Simulation summary

- monoclinic TaYN₃ [P2₁/c, No. 14]: HSE computed E_gap 2.20 eV
- rhombohedral Bi₃PbMg₅Li₃ [R3m, No. 160]: HSE computed E_gap 0.60 eV
- hexagonal Ga₃AuTh₂ [P6̄m2, No. 187]: r²SCAN computed E_gap 0.00 eV
- monoclinic PdSeO₄ [C2/c, No. 15]: HSE computed E_gap 3.15 eV
- triclinic Cs₈Mg₃Sn(SeO₄)₈·24H₂O [P1̄, No. 2]: HSE computed E_gap 4.47 eV
- tetragonal GaCuSiSe₄ [I4̄, No. 82]: HSE computed E_gap 2.66 eV
- monoclinic Hf₁₆YbBa₁₅O₄₈ [Cm, No. 8]: r2SCAN0 computed E_gap 3.56 eV
- rhombohedral Sb₃AsS₆ [R3m, No. 160]: HSE computed E_gap 0.62 eV
- rhombohedral Mg₃TeO₆ [R3̄, No. 148]: DD-r2SCANH with spin-orbit coupling computed E_gap 7.10 eV
- orthorhombic MgNa₂Br₂Cl₂ [Cmmm, No. 65]: HSE computed E_gap 5.93 eV
- GaPSe4 [P-42c]: HSE computed E_gap 2.18 eV
- tetragonal In₃AgAs₂Se₂ [P4̄m2, No. 115]: HSE computed E_gap 0.49 eV
- rhombohedral In₂Cd₃Te₆ [R3, No. 146]: r2SCAN+rVV10 computed E_gap 1.07 eV; vs lab value: In2Cd3Te6 (phase not stated): optical gap = 1.16 eV (single crystal, p-type)
- orthorhombic Cd₂SbI [Pna2₁, No. 33]: r2SCAN+rVV10 computed E_gap 1.16 eV
- monoclinic Mg₆Se₅S [C2/m, No. 12]: evGW0 computed E_gap 3.79 eV
- tetragonal Ba₂SeO₅ [I4mm, No. 107]: HSE computed E_gap 4.00 eV
- orthorhombic ZnCd₂S₃ [Cmc2₁, No. 36]: G0W0 with spin-orbit coupling computed E_gap 2.75 eV
- trigonal GaLaTeO₆ [P3̄1c, No. 163]: DD-RSH-CAM with spin-orbit coupling computed E_gap 6.99 eV
- Y2HgTe [Cmcm]: HSE computed E_gap 0.00 eV
- stannite InZn₂CuSe₄: HSE06+D3 computed E_gap 1.59 eV
- orthorhombic Hf₆InN₄ [Cmcm, No. 63]: r²SCAN computed E_gap 0.00 eV
- trigonal TiBaTeO₆ [P3̄1c, No. 163]: HSE computed E_gap 4.27 eV
- AgIn3Sb2Te2 [Fmm2]: HSE06+D3 computed E_gap 0.62 eV
- monoclinic CuBaTe₂ [P2₁/c, No. 14]: r2SCANh computed E_gap 0.14 eV